Crystal & Symmetry & System & Theory & Remark & Result \\
\hline
β-ZrF4 (100) surface & - & ligand transfer F* + AlCl2(CH3) → Cl* + AlFCl(CH3), which hands Cl to a top Zr atom (originally bonded to 6 F), surface unit cell of 1.54 nm² & r²SCAN+rVV10 & - & interatomic Cl-Zr distance in the activated complex (bond made by the reaction) 2.43 Å; interatomic Al-F distance in the activated complex (bond made by the reaction) 1.80 Å; interatomic Al-Cl distance in the activated complex (bond cleaved by the reaction) 2.86 Å; interatomic F-Zr distance in the activated complex (bond cleaved by the reaction) 2.15 Å; ν_imag of the transition state (lower bound) 56 1/cm \\
reaction Ru(EtCp)(dmpd)* + H* → Ru(EtCp)* + Hdmpd* on Ru(10-11) & - & Hdmpd: 2,4-dimethyl-1,3-pentadiene, dmpd: 2,4-dimethylpentadienyl & r²SCAN+rVV10//rev-vdW-DF2 & this method puts whole depositions too far uphill & reaction energy for separately adsorbed reactants and products -2.90 eV \\
amorphous indium gallium oxide with an atomic In:Ga ratio of 3:1 & - & O atom (neighbours Ga at 1.86 Å (which has 4 O), In at 2.13 Å (5 O), In at 2.21 Å (5 O); 2.43 Å from the defect) at an O vacancy (charge +2; the missing O was bonded to 3 In and 1 Ga; nearest metals In at 2.2 Å, Ga at 2.3 Å, In at 2.3 Å, In at 2.8 Å and Ga at 3.1 Å), 1 eV smearing, energy calibration from the experimental ZnO peak position & r²SCAN with a full core hole & such values missed their lab check; a learned potential made the glass & photon energy at which the O K-edge absorption cross section first reaches 0.25 Mb 531.73 eV; center of gravity of the O K-edge absorption from 528 to 548 eV 538.29 eV; O K-edge XAS peak position (1st of 2 peaks) 533.7 eV; O K-edge XAS peak position (peak 2 of 2) 538.7 eV \\
α-cristobalite SiO2(101) with 4.9 F atoms per nm² & - & ligand transfer F* + HI → I* + HF, which hands I to a top Si atom (originally bonded to 3 O and 1 F), surface unit cell of 1.63 nm² & HSE06-D3(BJ)//r²SCAN+rVV10 & not checked against measurements & ΔE_ads before reaction (negative if bound) -0.30 eV; ΔE_r from isolated reactants to desorbed products 0.54 eV; reaction energy from the separated reactants to the adsorbed products, before desorption 0.37 eV; energy change on desorption of the gaseous product 0.17 eV \\
reaction (CH2SiH3)2(g) + e⁻ → SiH3CH2CH2SiH2(g) + H⁻(g) & - & parent molecule: 1,4-disilabutane & PBE0-D3(BJ)//ωB97X-D3(BJ) & not checked against measurements & thermodynamic threshold (T = 0 K) 3.13 eV \\
ordered Hf0.5Zr0.5O2 & Pc, #7 & point defect F(O), atomically ordered alloy, global-minimum geometry for each charge state q & DFT-r2SCAN & its two charges lie on unlike sites or axes; not checked against measurements & (0/1+) charge transition level above the VBM 4.43 eV; shift per unit pressure of the (+1/0) defect level measured from the valence band edge, E_T − E_V 14 meV/GPa; d(E_C − E_T)/dp, +1/0 level -1 meV/GPa \\
bare tungsten(110) & - & H2O adsorbed on a full inhibitor layer of benzaldehyde (bound by benzaldehyde → C7H5O* + ½ H2; 2.0 per nm²), 1.48 nm² surface unit cell & r²SCAN+rVV10 & includes a rearrangement of the surface & closest O···W contact, O of the molecule to W of the surface 2.32 Å; total Bader charge of the adsorbed molecule -0.01 e \\
N dopant at the O site of amorphous Ga-Zn-O with cation ratio Ga:Zn = 1:1 & - & at an O site with original bond lengths of 1.80 and 1.83 Å (Ga–O) and 1.95 Å (Zn–O) & DFT-HSE06 & a learned potential made the glass; not checked against measurements, and a related check on crystals missed; one site in one model & (1-/1+) charge transition level above the VBM 1.88 eV \\
alpha-alumina & - & H(i)–Ge(Al) pair, charge -1, C3 symmetry, local vibrational mode: the 2nd highest of 2, a bend or wag of H across its bonds to Ge and Al, 2-fold degenerate & PBEsol at r²SCAN's lattice & - & vibrational frequency in the harmonic approximation 1115 1/cm \\
N2H4 adsorbed on the chlorine-terminated Si0.5Ge0.5(100) surface with a (2×1) dimer reconstruction and a single Cl on each dimer atom & - & 0.82 intact molecules per nm² & r²SCAN+rVV10 & one random arrangement of the alloy & Q_Bader(adsorbate), net 0.04 e; adsorption-induced vacuum level shift -0.40 eV \\
bare CoSi2(111) slab whose topmost trilayer is Si–Co–Si & - & N atom (bonded to H and 2 C) of intact adsorbed pyrrole, surface coverage 0.91 nm⁻² & PBEsol ΔSCF on r²SCAN+rVV10 geometries & its lab check passed, but had no case like this & N 1s XPS peak position on a Fermi-referenced binding-energy scale calibrated with one measured line 399.93 eV \\
gas-phase dissociative electron attachment e⁻ + SnMe3(NCO) → SnMe2(NCO) + CH3⁻ & - & - & PBE0-D3(BJ)//ωB97X-D3(BJ) & not checked against measurements & thermodynamic threshold (T = 0 K) 2.93 eV \\
CH3C(CH3)NCHCH adsorbed on Si-terminated NiSi2(111) & - & - & rev-vdW-DF2 & this method missed its lab check & reaction energy to form it from the gases CH4, NH3 and H2 4.83 eV \\
amorphous TiO2 with 4.1 OH/nm² & - & TiCl4 adsorbed on a full inhibitor layer of bis(dimethylamino)dimethylsilane (bound by SiMe2(NMe2)2 + H* → SiC4H12N* + C2H7N; 2.0 per nm²), less one molecule per cell,, 1.46 nm² surface unit cell & transition-state theory on rev-vdW-DF2//r²SCAN+rVV10 & not checked against measurements; one patch of a glass that a learned potential made; with estimated vibrations & Arrhenius activation energy E_a,des for desorption of the intact molecule, T = 250 °C 0.82 eV; decadic logarithm of the molecular desorption rate constant in s⁻¹ at 150 °C 7.2; decadic logarithm of the molecular desorption rate constant in s⁻¹ at 250 °C 9.1; decadic logarithm of the molecular desorption rate constant in s⁻¹ at 350 °C 10.4 \\
InGaZnO4 in the amorphous phase & - & O atom (bonded to 2 In and 2 Zn; 3.79 Å from the defect) at an O vacancy (charge +2; the missing O was bonded to 1 In and 2 Zn; nearest metals In at 2.2 Å, Zn at 2.4 Å, Zn at 2.5 Å, Ga at 2.7 Å and Ga at 2.8 Å) & LAK on r²SCAN geometries & such values missed their lab check; a learned potential made the glass & C_Q(¹⁷O) 3.09 MHz \\
reaction of the silicon oxynitride model cluster Si(NH2)3-OSiH3 with HF in water to break the Si–O bond & - & 3 additional explicit water molecules, 1 M etchant, associative pathway, not the lowest path found & LC-ωPBE-D3(BJ)/SMD//B3LYP-D4 & this method missed its lab check & Gibbs free energy barrier at 25 °C (largest rise from the reactants or any preceding minimum) 74.4 kJ/mol \\
iridium & Fm-3m, #225 & suspended (110)-oriented film, 0.68 nm in thickness,, thickness of 5 atomic planes & DFT-r2SCAN & not checked against measurements; magnetic here, unlike the bulk, perhaps spuriously & energy per atom relative to the bulk crystal at 0 K 0.802 eV atom⁻¹; (E − E_bulk)/A at 0 K (A the nominal surface area) 3.06 J m⁻² \\
YAG (Y3Al5O12) & Ia-3d & Ta on Y's site, with the pure elements as reservoirs & rev-vdW-DF2 with HSE06 band edges & not checked against measurements & defect formation enthalpy with the Fermi energy at midgap 3.10 eV; favoured charge state with the Fermi energy at the middle of the band gap 2 e \\
Cl/δ-Ni2Si(100), Ni-terminated, axes b < a < c & - & 1.05 nm² surface supercell & optB88-vdW//rev-vdW-DF2 & not checked against measurements; the surface itself rearranges; a forced packing, past saturation & average formation energy per adsorbate with respect to Cl2 gas, 13.4 adsorbates/nm² -0.97 eV \\
w-AlN:Sc with Sc at 50% of cation sites, filling adjacent (0001) cation layers successively & - & fully relaxed Al24Sc24N48 supercell, single-domain & r²SCAN+rVV10 & - & piezo coefficient d33 15.0 pm/V; piezo coefficient d31 -6.3 pm/V; piezo coefficient d15 -4.9 pm/V; d33,f (clamped film, along c) 7.68 pm/V \\
Hf2Si2O5N2 glass & - & reaction Hf-O + H2O → Hf-OH + H-O of one molecule with one Hf-O bond, avg. over 3 typical bond sites & rev-vdW-DF2 on r²SCAN+rVV10 geometries & barely checked against measurements; a learned potential made the glass; probably about 0.2 eV too low, to judge by coupled cluster on molecules; the search is unsure in glasses with a metal; many such bonds gave no path; at some sites the attacked bond doesn't fully break; a higher saddle may lie on the way; at some sites a higher saddle may lie on the way & transition state energy E_TS (referenced to the free gas and pristine glass) 1.18 eV \\
adlayer of Me-amd on Sc/Si-terminated ScSi(010) (axes c < a < b) & - & 1.6 nm² cell, Me-amd: N,N'-dimethylacetamidinate & r²SCAN+rVV10//rev-vdW-DF2 & not checked against measurements; a forced packing, past saturation & integral formation energy per adsorbate at 4.4 nm⁻² coverage, vs. CH4(g), NH3(g) and H2(g) 3.41 eV \\
B1 tantalum carbide & - & - & r²SCAN + Boltzmann transport & this method missed its lab check; the phonons aren't converged; the mean free path is too short for Boltzmann transport to be reliable & electron mean free path λ at 295 K, from the ρλ product and the phonon-limited resistivity 3.33 nm; current-weighted average mean free path of electrons at 295 K 3.50 nm \\
gas-phase ion-pair formation e⁻ + InMeF → InF⁻ + CH3⁺ + e⁻ & - & - & PBE0-D3(BJ)//ωB97X-D3(BJ) & not checked against measurements & thermodynamic threshold (T = 0 K) 10.24 eV \\
transition state of the gas-phase reaction Ru(C2H5)Cp(CO)2 + SiF(OSiH3)3 → RuCpF(CO)2 + Si(OSiH3)3(CH2CH3) & - & singlet path; second reactant: a molecular model of a fluoride; surface modeled: silica & ωB97X-D3(BJ) & - & absolute value of the imaginary frequency 145 1/cm; sum of Hirshfeld charges on the atoms of the first reactant 0.58 e \\
hydroxylated monoclinic ZrO2(-111), with 4.5 bridging OH per nm² & - & surface Zr atom (bonded to 6 O; 1.4 Å below the adsorbate-free surface's top heavy atom) beside the adsorbed product of the step OH* + MeSO3H → O3SMe* + H2O, coverage 0.75 per nm² & r²SCAN ΔSCF on r²SCAN+rVV10 geometries & its lab check passed, but had no case like this; its calibration, in a metal, may not carry over; the product may have lower forms; less sure for a transition metal in a compound & Zr 3d5/2 core ionization energy (relative to the vacuum level of the surface with no adsorbate, calibrated using one experimental peak) 186.49 eV \\
gas-phase reaction Al(OEt)3 → Al(OH)(OEt)2 + C2H4 & - & - & PBE0-D3(BJ) & - & transition-state imaginary wavenumber (magnitude) 1944 1/cm; d_TS(C-H), breaking bond 1.401 Å; d_TS(O-C), breaking bond 1.874 Å; forming O-H bond length in the transition state 1.252 Å \\
Cl-terminated Si(001)-(2×1) & - & reaction GeH2(g) + Cl* → GeH2Cl* (insertion in a surface bond) at a surface Si atom, surface cell area 2.36 nm² & r²SCAN+rVV10 & - & r(Ge-Si), bond formed, in the product geometry 2.38 Å; r(Ge-Cl), bond formed, in the product geometry 2.18 Å \\
gas-phase ligand exchange NiCp2 + Al(CH3)3 → Ni(CH3)Cp + Al(CH3)2Cp & - & - & ωB97X-D3(BJ) & - & internuclear separation of the reacting Ni–C bond in the first reactant 2.19 Å; Ni–C Mayer bond order in the first reactant (reacting bond) 1.87; net charge on the Ni atom in reactant 1 by Hirshfeld partitioning 0.23 e; bond distance d(Al–C) (reactant 2, reacting bond) 1.96 Å; Mayer bond order (MBO) of the reactive Al–C bond in the second reactant 1.05; Hirshfeld charge of the aluminum atom in the second reactant 0.59 e \\
gas-phase dissociation SnMe3(dmp) → SnMe3 + dmp & - & dmp: 3-dimethylaminopropyl & r²SCAN-D4//ωB97X-D3(BJ) & not checked against measurements & bond cleavage energy at 0 K 2.60 eV \\
an O vacancy in amorphous In-Ga-Zn oxide (In:Ga:Zn = 5:1:6) & - & mean over 3 sites with 1 In + 1 Ga + 2 Zn around the O site & DFT-HSE06 & a learned potential made the glass; not checked against measurements; the RPA puts such levels lower in energy; leaves out sites that trap nothing; some of its traps are shallow in r2SCAN, and may ionise in a larger cell & (+2/0) charge transition level below the conduction band minimum, after any downhill hop in each charge state -0.48 eV \\
YPdIn & P-62m & r2SCAN structure & r²SCAN + Boltzmann transport with a constant relaxation time & this method missed its lab check on Hall coefficients for a constant mean free path; may not be converged; so anisotropic that a polycrystal's value can lie far from the mean & weak-field ordinary Hall coefficient at 295 K with the magnetic field along the a axis 1.80 ×10⁻¹⁰ m³/C; ordinary weak-field Hall coefficient at 295 K with the field along the c axis (negative for electron-like carriers) 13.2 ×10⁻¹⁰ m³/C; ordinary ⟨R_H⟩ (295 K, B → 0, orientation average) 5.61 ×10⁻¹⁰ m³/C \\